{"compound": "trigonal GaGeSb", "space_group": "P-3m1", "system": "Sb_{Ge}[0], 24-atom simulation cell", "method": "PBEsol", "N(E) within ~0.4 eV of E_F [states/eV per atom]": 0.176}